First-principles data

Q: What does MACE-MPA-0 (machine-learned potential) give for DyLaRu6BC3 [P-6m2, No. 187]?
A: The volume is 13.1 Å³/atom.